DFT results

- Cr2SbBr2I (Pmm2, orthorhombic), two-dimensional crystal, thickness 1 layer: rev-vdW-DF2 (remark: doubtful) cleaving energy 0.30 J/m^2
- La3ScGa2Te9 (P31m, trigonal): PBE+D3(BJ) ΔEf -0.90 eV atom⁻¹
- CoNiSi4 (Pmmn): rSCAN density of electronic states g(E) within roughly 0.4 eV on either side of the Fermi level 0.176 states/eV per atom
- ordered HfNI0.5Br0.5, sulfur at the bromine position (S(Br)) in a sheet, 1 of 4 replaced: PBE (remark: doubtful: the moment doesn't fit the electron count, so bands are partly filled on this k-mesh) net spin magnetisation per cell 0.556 Bohr magnetons, max. atomic spin moment ms 0.094 Bohr magnetons
- HfSnS4(110) surface (Imma, orthorhombic), 10.4 Å thick layer: PBE0@PBE computed Eg^dir 2.708 eV
- AgAl4(10-11) surface (R-3m, rhombohedral), 10.0 Å thick layer: PBEsol (remark: doubtful) density of electronic states g(E) within roughly 0.2 eV on either side of the Fermi level 0.311 states/eV per atom
- ordered Sn0.5Ge0.5O2(001) surface (P2_1/c, monoclinic), 7.6 Å thick layer: PBEsol surface energy 1.49 J/m^2
- CSi3(11-20) surface (R3m, rhombohedral), 9.9 Å thick layer: r2SCAN (remark: doubtful: it includes the strain energy of another functional's geometry) surface energy 0.89 J/m^2